First-principles data

formula; symmetry; system; functional; remark; result; lab value
BaPdSnSi2; I4mm; -; LAK; -; formation enthalpy -0.32 eV per atom; -
rhombohedral ZnO; R3m; -; r2SCANh; -; theoretical E_gap 2.11 eV; ZnO (P63mc): band gap = 3.2 eV (bulk)
trigonal NaAlTe2; P-3m1; -; BEEF-vdW; -; minimum optical phonon frequency ω_min at the Γ point (imaginary modes negative) 82.17 cm^-1; -
stannite Cu2CdSnS4; -; uniaxial strain ∥ [001]: +2.4%, transverse dimensions constant; hybrid DFT (HSE06); -; "theoretical smallest valence-to-conduction band gap at the same k-point 1.168 eV; strain energy Es 3.155 meV per atom; uniaxial stress σ (positive in tension) 1.936 GPa"; unstrained Cu2CdSnS4 (stannite, I-42m): band gap = 1.24 eV (300 K, direct, average or recommended value)
monoclinic Ca3Cd2Sb4; C2/m; -; DFT (PBEsol); -; mean density of states in a window of roughly ±0.2 eV centred on EF 0.222 states/eV per atom; -
MoCu2Ag; P4/mmm; -; MACE-MPA-0 (machine-learned potential); -; "elastic stiffness constant C44 70.00 GPa; Poisson's ratio (Voigt–Reuss–Hill average) 0.369; longitudinal sound speed in the polycrystalline material 4.620 km s⁻¹; vt (polycrystal) 2.107 km s⁻¹; Debye temperature (elastic) 290.7 K"; -
Ba2MgAu; Amm2; -; hybrid DFT (HSE06); -; volume 39.8 Å³ per atom; -
trigonal TiMo3Se2Te6; P3m1; uniaxial strain ∥ [1-100]: -1%; LAK; -; mean density of states in a window of roughly ±0.4 eV centred on EF 0.232 states/eV per atom; -
tetragonal TiMo2Al2; P4/mbm; -; DFT (PBEsol); -; electrical resistivity at 300 K 70.9 μΩ·cm; -
Mg2Ag6B; Fm-3m; -; PET-MAD-S 1.6 (machine-learned potential); -; "longitudinal sound speed in the polycrystalline material 3.559 km s⁻¹; vt (polycrystal) 1.130 km s⁻¹; Debye temperature (elastic) 149.8 K"; -
MgAgSeSO6; Cm; -; r2SCAN+D3(BJ); -; theoretical E_gap 0.00 eV; -
tetragonal Sr4Mn4Sn3Ge; I4mm; -; PET-OMat-S (machine-learned potential); not the ground state; volume 27.5 Å³ per atom; -
monoclinic CaGe2O5; -; uniaxial strain ∥ [010]: -3%; r2SCAN+D3(BJ); -; theoretical smallest valence-to-conduction band gap at the same k-point 3.719 eV; -
rhombohedral Ca2BiSbO6; R-3; -; DFT (PBEsol); without LO-TO splitting; maximum zone-center phonon frequency (no LO-TO splitting) 649 cm^-1; -
cubic NbPtAl; F-43m; -; PET-MAD-S 1.6 (machine-learned potential); -; "minimum optical phonon frequency ω_min at the Γ point (imaginary modes negative) 200.3 cm^-1; mean phonon thermal conductivity κph at a temperature of 300 K 26.39 W/mK; directionally averaged lattice thermal conductivity at 300 K without isotope scattering 26.52 W/mK"; -
Ru2C; Pnnm; on the lattice of Co2C; MACE-MPA-0 (machine-learned potential); without LO-TO splitting; maximum zone-center phonon frequency (no LO-TO splitting) 956 cm^-1; -
orthorhombic La2PdSi3; Pmm2; biaxially strained by +2% in the (001) plane; DFT (PBEsol); -; minimum optical phonon frequency ω_min at the Γ point (imaginary modes negative) 85.14 cm^-1; -
monoclinic Hg2MgZn3S6; Cm; sheared by +6.75% between the [001] and [010] axes; B3LYP; -; theoretical smallest valence-to-conduction band gap at the same k-point 2.042 eV; -
trigonal Pb5HgS6; P-3m1; -; DFT (PBEsol); doubtful: the cell is unstable against strain in DFT; "elastic stiffness constant C11 37.66 GPa; elastic stiffness constant C12 103.3 GPa; elastic stiffness constant C13 49.75 GPa; elastic stiffness constant C33 86.70 GPa; elastic stiffness constant C44 -47.54 GPa"; -
Rb2CrF5; P4/mmm; +4.5% biaxial strain in the (001) plane; rMGGAC; -; total magnetic moment per atom 0.00 Bohr magnetons per atom; -
cubic SnGe; F-43m; pressurized to 0.5 GPa; DFT (r2SCAN); -; "lattice parameter along the a axis 6.109 angstrom; D_calc 5.574 g cm⁻³; mean NN distance 2.645 angstrom; minimum distance from Sn to its nearest neighbors 2.645 angstrom; longest Sn–X distance (X = first-shell neighbor) 2.645 angstrom; ΔV/V -0.880 %"; -
monoclinic Hf2SnS4Se2; Cm; -; r2SCAN+D3(BJ); -; "D_calc 5.873 g cm⁻³; mean NN distance 2.558 angstrom; lattice parameter along the a axis 6.416 angstrom; cell length b 11.05 angstrom; unit cell dimension c 6.074 angstrom; interaxial angle β in the conventional cell 90.33 deg"; -
orthorhombic PbZnSnTe3; Imm2; -; MACE-MPA-0 (machine-learned potential); -; minimum optical phonon frequency ω_min at the Γ point (imaginary modes negative) -92.89 cm^-1; -
orthorhombic MgZrNi2; Amm2; -; DFT (PBEsol); doubtful; average vF 2.948 10⁵ m/s; -
Al2SbAs; P-4m2; 1 + 1 superlattice; DFT (r2SCAN); -; hole effective mass (harmonic mean over directions) 0.226 m_0; -
orthorhombic PtSi; -; sheared by +4.5% between the [010] and [100] axes; PET-MAD-S 1.6 (machine-learned potential); without LO-TO splitting; maximum zone-center phonon frequency (no LO-TO splitting) 384 cm^-1; -
orthorhombic TiNbPtAl5; Pmm2; -; AM05; -; formation enthalpy -0.52 eV per atom; -
rhombohedral CsLi2As; R-3m; -; PBEsol+D3(BJ); -; conduction-band effective mass 0.21 m_0; -
orthorhombic Mg2HgZnTe4; Pmm2; biaxially strained by -0.8% in the (100) plane; DFT (r2SCAN); -; theoretical smallest valence-to-conduction band gap at the same k-point 1.471 eV; -
triclinic Cu2InAlOSe3; P1; -; MACE-MPA-0+D3(BJ) (machine-learned potential); -; volume 19.6 Å³ per atom; -
monoclinic Ca2ZnNAs; P21/m; -; PBEsol+D3(BJ); -; hole effective mass (harmonic mean over directions) 0.193 m_0; -
trigonal GaBNP; P3m1; -; hybrid DFT (HSE06); -; theoretical E_gap 0.00 eV; -